According to r²SCAN, P substituting for Si at the coincidence interface of C54 TiSi2(001) with Si-terminated 3C-SiC(111) (one solute atom in 0.59 nm², cells matched 3:7 at the surfaces, in-plane twist 10.7°, SiC strains 1.6% and 1%, abc setting ordered shortest to longest) (remark: not checked against measurements; an idealized interface, with no sites tried inside the SiC; includes a transfer of charge that parted faces wouldn't have) has an E<sub>seg</sub>^surf for solute left on SiC after separation (reference: substitutional site in bulk TiSi<sub>2</sub>, negative if bound) of -0.76 eV.